Calculated properties

| Formula | System | Method | Remark | 0 K thermochemical threshold energy [eV] |
|---|---|---|---|---|
| e + CF₃CF=CH₂ → CF₃CFCH + H+ + 2e (dissociative ionization, gas phase) | parent molecule: 2,3,3,3-tetrafluoropropene | r²SCAN-D4//ωB97X-D3(BJ) | - | 18.32 |
| dissociative electron ionisation of an isolated SiF₂Br₂ molecule giving neutral SiFBr₂, F⁺ and 2 outgoing electrons | - | PBE0-D3(BJ)//ωB97X-D3(BJ) | not checked against measurements | 23.77 |